Calculated properties

[hybrid DFT (HSE06)] monoclinic zirconia in P2_1/c, No. 14, Y_Zr–V_O, charge 0, spin 1/2, on the O site with 3 Zr at a mean 2.09 Å, about C1 symmetry, nucleus: Zr with 6 O at 2.05 to 2.27 Å, 3.49 Å from the atom with the most spin (remark: hardly checked against measurements for such a metal; the orbital term is left out, and may be large; the isotropic part lacks core polarization): anisotropic component (A∥ − A_iso)/2 of the ⁹¹Zr hyperfine tensor = -11.6 MHz
[PBEsol on HSE06 geometries] HZO in Pc, No. 7, Pt_Hf, polar orthorhombic phase, Hf and Zr in alternate (001) planes, charge -3, spin 1/2, about C1 symmetry, nucleus: Zr with 7 O at 2.07 to 2.32 Å, 3.9 Å from the atom with the most spin (remark: hardly checked against measurements for such a metal; this charge is never the stable one; the isotropic part lacks core polarization): anisotropic component (A∥ − A_iso)/2 of the ⁹¹Zr hyperfine tensor = -1.88 MHz